Simulation summary

crystal & space group & case & functional & remark & result \\
\hline
HfSi$_6$TaV & #3 & arsenic replacing silicon ($\mathrm{As_{Si}}$) (next to 1 Hf, 5 Si, 1 Ta and 3 V), substitution level 1/24 & WC & doubtful: it includes the strain energy of another functional's geometry & ΔE$_{sub}$ 0.39 eV \\
Cd$_2$MgTe$_7$Zn$_4$ & #160 & neutral oxygen in an interstitial position ($\mathrm{O_{i}}$), vs. pure elements, 42 atoms/cell & optB88-vdW & doubtful: it includes the strain energy of another functional's geometry & formation energy -0.72 eV \\
AsCdSbSr$_2$ & #36 & silicon replacing antimony ($\mathrm{Si_{Sb}}$), substitution level 1/6 & PBEsol & doubtful & ΔE$_{sub}$ 1.83 eV \\
F$_5$K$_4$Rb (010) & #12 & 7.6 Å thick film & LDA & - & ionization energy 5.81 eV \\
hexagonal SnTi$_3$ & - & bismuth replacing tin ($\mathrm{Bi_{Sn}}$), substitution level 1/6 & PBEsol & - & DOS near E$_F$ (about ±0.4 eV) 1.230 states/eV per atom \\
Ir$_4$PtV$_5$ & #123 & - & PBEsol & without LO-TO splitting & highest-frequency Γ mode without LO–TO splitting 301 cm⁻¹ \\
FeINaO$_6$ & #149 & - & PBEsol+U & - & magnetic moment 0.44 μB per atom \\
In5Ga2As7 & I-4m2 & neutral Ga-on-In antisite (site 1 of 3), 28-atom cell & HSE06 & - & calculated largest eigenvalue gap in the neighborhood of the Fermi level 0.467 eV; calculated energy of the lowest unoccupied state relative to the highest occupied state 0.467 eV \\
CuNiZr$_2$ & #11 & - & BLYP & - & DOS near E$_F$ (about ±0.2 eV) 0.865 states/eV per atom \\
CuLaNiY (010) & #38 & 7.5 Å thick film & HSE06 & - & calculated bandgap energy 0.00 eV \\
Al$_6$Cu$_2$Ru (10$\bar{1}$1) & #164 & 9.9 Å thick film & PBEsol & - & specific surface energy 1.67 J/m² \\
Sr2ZnO3 & C2/c & (001) surface, 11.8 Å film & HSE06 & - & average distance from each atom to its closest neighbor 2.096 Å; film thickness measured between the outermost atomic centers 10.94 Å; minimum interatomic distance 1.897 Å \\
Nb$_5$Ni$_9$Ti & #8 & - & PBEsol & - & enthalpy of formation -0.17 eV/atom \\
MgNi$_8$Y$_3$ & #8 & neutral yttrium vacancy ($\mathrm{V_{Y}}$) (next to 3 Mg, 12 Ni and 1 Y), 36-atom host supercell & BEEF-vdW & - & DOS near E$_F$ (about ±0.4 eV) 0.881 states/eV per atom \\
O$_7$PbTi$_3$ & #11 & gold replacing lead ($\mathrm{Au_{Pb}}$), substitution level 1/4 & vdW-DF2 & - & total spin magnetic moment of the cell 0.998 μB; maximum site-projected spin moment 0.477 μB \\
LiCa2NSe & P4/mmm & C substituting for N, 1 in 8 & GAM & doubtful: it includes the strain energy of another functional's geometry & ΔE$_{sub}$ 3.67 eV \\